Simulation summary

Within PBE0-D3(BJ)//ωB97X-D3(BJ), the gas-phase dissociative ionization e⁻ + InMe(OiPr) → In(OiPr)⁺ + CH3 + 2 e⁻ (remark: not checked against measurements) is found to have a thermochemical threshold energy at 0 K of 8.74 eV.
clean Si-Co-Si trilayer-terminated CoSi2(111) with adsorbed InCl3 (not dissociated, surface concentration 0.91E14 cm-2) was studied in r2SCAN+rVV10 (remark: at best metastable, as a reacted form is lower in r2SCAN+rVV10), where its shortest bond from adsorbate In to surface Si equals 2.80 Å, its shortest bond from adsorbate In to surface Co equals 2.51 Å, its shortest bond from adsorbate Cl to surface Si equals 2.22 Å and its largest change in In-Cl bond length on adsorption equals 0.406 Å.
the gas-phase dissociative ionization e⁻ + Ga(C5Me5) → Ga⁺ + C5Me5 + 2 e⁻ was studied in r2SCAN-D4//ωB97X-D3(BJ) (remark: not checked against measurements), where its thermochemical threshold energy at 0 K equals 9.44 eV.
An O atom (bonded to 3 Ga; 3.73 Å from the defect) at an O vacancy holding one H (charge -1; as H on metal; the missing O was bonded to 3 Ga; nearest metals Ga at 1.6 Å, In at 1.8 Å, Ga at 2.1 Å, Ga at 3.1 Å and Ga at 3.4 Å) in amorphous oxide of In and Ga in the atomic ratio 1:5 was studied in HSE06 on r2SCAN geometries (remark: such values missed their lab check; a learned potential made the glass; metals trap two of the electrons, and in HSE06 such forms are almost never as stable as charge +1), where its quadrupole coupling C_Q of ¹⁷O equals 6.77 MHz.
Within r2SCAN+rVV10, Ga/Nb co-substituted ZrO2 (monoclinic, P21/c) with cation fractions of 12.5% and 12.5%, respectively (zero pressure, one Zr24Ga4Nb4O64 SQS) is found to have an effective coordination number of O of 3.2 and a mean bond length of O of 2.101 Å.
Within r2SCAN+rVV10, methoxo(methyl)bis(methylcyclopentadienyl)hafnium adsorbed on a full inhibitor layer of butylphosphonic acid (bound by BuPO3H2 + OH* → PC4H10O3* + H2O; 3.3 per nm²) on amorphous HfO2 with 6.7 OH per nm² (1.19 nm² cell) (remark: not checked against measurements; one patch of a glass that a learned potential made) is found to have a molecular adsorption energy (negative if bound) of -0.91 eV.
an isolated pair of neutral W and Pt atoms (lowest electronic state found, relative to the separate atoms) was studied in scalar-relativistic LDA (remark: not checked against measurements), where its interaction energy (0.45 Å apart) equals 7581.1 eV, its interaction energy (0.5 Å apart) equals 5321.7 eV, its interaction energy (0.6 Å apart) equals 2690.1 eV, its interaction energy (0.7 Å apart) equals 1469.9 eV, its interaction energy (0.8 Å apart) equals 837.5 eV and its interaction energy (0.9 Å apart) equals 490.3 eV.
Within rev-vdW-DF2, the dissociation of adsorbed PFO into adsorbed PO and F on Ir(111) (remark: not checked against measurements) is found to have a reaction energy (each species adsorbed separately) of 0.62 eV.
A Zn atom (with a share of the trapped electrons; neighbours O at 1.97, 1.99 and 2.43 Å; nearest metal Zn at 2.42 Å; 3.52 Å from the defect) at interstitial H (charge -1; as a hydroxyl; nearest metals Zn at 2.6 Å, In at 2.7 Å, In at 2.7 Å, In at 2.8 Å and Zn at 3.0 Å) in non-crystalline In–Ga–Zn oxide with [In]:[Ga]:[Zn] = 2:1:2 was studied in r2SCAN ΔSCF (remark: not checked against measurements; a learned potential made the glass; metals trap two of the electrons, and in HSE06 such forms are almost never as stable as charge +1; includes a lasting rearrangement of the glass; without the cell's charged background, about 0.2 eV higher per unit of positive charge), where its core-level Zn 2p binding-energy shift (relative to its element's mean in the defect-free film) equals 0.27 eV.
Within ωB97X-D3(BJ), gaseous Ru(Me-amd)2(CO)2⁺ (doublet, cation of: dicarbonylbis(N,N'-dimethylacetamidinato)ruthenium) is found to have a Hirshfeld charge on the Ru atom of 0.46 e, a least positive Hirshfeld charge on one N,N'-dimethylacetamidinato ligand of 0.01 e, a most positive Hirshfeld charge on one N,N'-dimethylacetamidinato ligand of 0.43 e, a least positive Hirshfeld charge on one carbonyl ligand of 0.04 e, a most positive Hirshfeld charge on one carbonyl ligand of 0.06 e and a Hirshfeld spin population on the Ru atom of 0.25.
Within r2SCAN meta-GGA, wz-AlN with a cation-site Nd concentration of 25% (fully relaxed, single Al36Nd12N48 SQS, single domain) (remark: not checked against measurements) is found to have a piezoelectric constant e33 of 1.35 C/m², a piezoelectric constant e31 of -0.66 C/m², a piezoelectric constant e15 of -0.51 C/m² and a piezoelectric constant e31,f of a clamped film of -1.17 C/m².
Within r2SCAN meta-GGA, a Ga atom (bonded to 4 O; 2.49 Å from the defect) at an O vacancy holding one H (charge +1; as H on metal; the missing O was bonded to 1 In and 2 Ga; nearest metals Ga at 1.7 Å, In at 2.2 Å, Ga at 2.5 Å, Zn at 3.0 Å and Ga at 3.5 Å) in amorphous InGaZnO4 with a low mass density of 5.53 g cm⁻³ (remark: not checked against measurements; a learned potential made the glass; without the cell's charged background, about 0.2 eV higher per unit of positive charge; with the core hole its sign may differ) is found to have an initial-state Ga 1s binding-energy shift (relative to its element's mean in the defect-free film) of 0.17 eV and an initial-state Ga 1s binding-energy shift (relative to the same atom without the defect) of 0.24 eV.
The reaction AsH2C(CH3)3(g) → AsHC(CH3)3* + H* (dissociative adsorption; AsHC(CH3)3 goes to the Si atom and H to the Ge atom) at the two atoms of one dimer (bare Si and bare Ge) on hydrogen-passivated (2×1) reconstruction of the silicon (001) surface, outside the reaction site (surface cell area 2.36 nm²) was studied in ωB97M-V//r2SCAN+rVV10 (remark: r2SCAN+rVV10 missed its lab check on barriers), where its activation barrier (from the adsorbed state) equals 0.87 eV, its transition-state energy (relative to the separated reactants) equals -0.60 eV and its reverse barrier equals 1.92 eV.
a metal–insulator–metal stack of a-SiO2 between W(110) electrodes, with 1.8 more O atoms per nm² (IF1) was studied in GGA-PBEsol (remark: one small model of the interface; the same calculation in HSE06 failed its lab check), where its electron barrier from the Fermi level to the oxide's CBM equals 2.14 eV.
The reaction SiCl4 → SiCl3* + Cl* on amorphous Al2O3 with 7.2 OH per nm² (1.11 nm² cell, gas at 10 Pa) was studied in transition-state theory on optB88-vdW//r2SCAN+rVV10 (remark: r2SCAN+rVV10 missed its lab check on sticking probabilities; a higher saddle may lie on the way; a product has no bond to the surface, and might desorb; includes a surface proton's move; one patch of a glass that a learned potential made; other bonds change too; the product can fall back, so it assumes a further step that takes 1 s; the slab has a lower form; with estimated vibrations), where its log10 of the net rate per site in s⁻¹, ignoring competing reactions (150 °C) equals -1.1, its log10 of the net rate per site in s⁻¹, ignoring competing reactions (250 °C) equals -3.5, its log10 of the net rate per site in s⁻¹, ignoring competing reactions (350 °C) equals -5.1 and its log10 of the net rate per site in s⁻¹, ignoring competing reactions (450 °C) equals -6.2.
tetragonal Pd5GaP [P4/mmm, no. 123] (r2SCAN-optimized geometry) was studied in r2SCAN + spin-orbit coupling + Boltzmann transport with a constant mean free path (remark: the same calculation in r2SCAN missed its lab check; the lattice has imaginary phonons at 295 K in one or more functionals; the mean Hall coefficient's sign depends on the scattering that is assumed), where its ordinary weak-field Hall coefficient at 295 K (negative if electron-like) (field along a) equals -3.09 ×10⁻¹⁰ m³/C, its ordinary weak-field Hall coefficient at 295 K (negative if electron-like) (field along c) equals -1.17 ×10⁻¹⁰ m³/C and its ordinary weak-field Hall coefficient at 295 K (negative if electron-like) (averaged over directions) equals -2.45 ×10⁻¹⁰ m³/C.